First-principles data

compound	space group	system	theory	d_min(Cr–Te), q = -1 [angstrom]	off-center displacement of Cr (charge state -1) [angstrom]
ordered Mg0.75Cd0.25Te	P-43m, #215	substitutional Cr impurity at the Mg site, atomically ordered alloy	r2SCAN+rVV10	2.76	0.02